r²SCAN+rVV10 run on polar orthorhombic (Pca21) Hf0.5Zr0.5O2 with N on 3.12% of the anion sites and compensating vacancies on 1.56% of the O sites, (111) film at -2% biaxial strain, one quasi-random Hf16Zr16O61N2 cell finished: average Bader charge of Hf = 2.71 e, average Bader charge of Zr = 2.67 e, average Bader charge of O = -1.35 e, average Bader charge of N = -1.71 e